DFT results

tetragonal strontium titanium trioxide, Ag dopant on a Ti site, charge -2, spin 1/2, about Ci symmetry, nucleus: Ag with 6 O at 2.07 to 2.24 Å, part of the defect and with the most spin
functional: HSE06
remark: transition-metal guests' couplings missed their lab check; some of the distortion may be the host's own; the orbital term is left out, and may be large
principal ¹⁰⁷Ag hyperfine value (smallest in size): 21.1 MHz
principal ¹⁰⁷Ag hyperfine value (middle in size): 93.5 MHz
principal ¹⁰⁷Ag hyperfine value (largest in size): 155 MHz
core-polarization part of the isotropic ¹⁰⁷Ag hyperfine coupling: 22.4 MHz

a free-standing (100) film of 6 cation layers cut from polar orthorhombic (Pca21) HfO2, polar axis c, with 2 × (O replaced by NH) on each face per 25 Å² cell
functional: r²SCAN+rVV10
remark: not checked against measurements; the bare film is only metastable
energy change from the bare film (per O replaced by NH, taking up NH3 and giving off H2O, negative if favorable): 1.066 eV